Hf4ZrC5 (space group R-3m), -2.25% biaxial strain in the (0001) plane, other dimensions held | PBEsol | calculated band gap: 0.00 eV
CoAl3 (space group P4/mmm) | r2SCAN (remark: without LO-TO splitting) | ω$_{max}$(Γ): 327 1/cm
Pb2RuSnO6 (space group C2/m, No. 12) | WC | calculated band gap: 0.00 eV
KCl (space group P6$_3$/mmc) | PBE | E − E$_{rocksalt}$: 41.27 meV atom⁻¹
ordered MgGe$_{0.5}$Si$_{0.5}$N$_2$ (space group P2$_1$) | LDA | lattice parameter a: 5.355 angstrom | b lattice parameter: 5.037 angstrom | unit-cell edge length c: 6.498 angstrom | mass per unit volume: 3.891 g/cc | mean distance to the closest neighbouring atom: 1.841 angstrom | conventional unit cell angle β: 90.13 deg
HfZr$_4$NbN$_6$ (space group Cm) | PBEsol | formation enthalpy: -1.85 eV atom⁻¹
ordered GaP$_{0.4}$As$_{0.4}$Sb$_{0.2}$ (space group I$\bar{4}$m2) | PBEsol | c$_{13}$: 50.13 GPa | c$_{33}$: 111.1 GPa | c$_{44}$: 53.35 GPa
Sc$_4$In$_3$N$_7$ (space group R$\bar{3}$m), R$\bar{3}$m-ordered, unlike-pair fraction 29% | PET-MAD-S 1.6 (machine-learned potential) | formation enthalpy: -1.24 eV atom⁻¹
Cu4SnAs10 (space group R3m) | LAK | electron effective mass: 0.18 m_e
PtPd2CoSi4 (space group Pm) | MS2 | DOS near E$_F$ (about ±0.2 eV): 0.232 states/eV per atom
Pt3NiAl4 (space group R3) | PBEsol | lattice parameter a: 6.806 angstrom | unit-cell edge length c: 8.313 angstrom | mass per unit volume: 11.23 g/cc | mean distance to the closest neighbouring atom: 2.508 angstrom | shortest center-to-vertex distance in the Pt coordination polyhedron: 2.511 angstrom | distance from Pt to its farthest first-shell neighbor: 3.012 angstrom
CaMg$_{14}$Nb (space group P$\bar{6}$m2), (0001) plane strained biaxially by -1.6% | r2SCAN+D3(BJ) | volume per atom: 21.8 Å^3/atom
LaPdFeGe$_2$ (space group F222), (001) plane strained biaxially by -0.8% | PET-OMat-S (machine-learned potential) | volume per atom: 18.9 Å^3/atom
face-centered cubic Pd | PBEsol | bulk modulus K: 205 GPa; vs measured: bulk modulus 189 GPa (fcc, 293 K, adiabatic)
LiAlTi$_2$O$_6$ (space group Pmm2), at 6 GPa | LDA (remark: doubtful) | m$_h$* (harmonic average over directions): 1.506 m_e
LiFe$_6$Ge$_3$Si (space group R3m), -3.6% uniaxial strain parallel to [0001] | revTPSS | DOS near E$_F$ (about ±0.4 eV): 0.699 states/eV per atom | DOS spin polarization near E$_F$: -31.59 % | largest local spin magnetic moment μ$_{spin}$: 1.909 Bohr magnetons